Calculated properties

Crystal	Space group	Case	Method	log10 Li self-diffusivity (or upper limit) in MD simulations with a universal machine-learned force field at T = 600 K and 2% Li-site vacancy concentration [cm²/s]	log₁₀ σ_Li (ionic, 600 K, 2% of Li sites vacant, universal-potential MD, value or upper limit) [S/cm]	Activation energy of lithium self-diffusion with 2% vacancies on the lithium sublattice from molecular dynamics with a universal machine-learning interatomic potential [eV]
Li6O2Te	Fd-3m	element: Li, temperature: 600, vacancies: 2	PET-MAD, by classical dynamics	-5.89	-0.59	0.24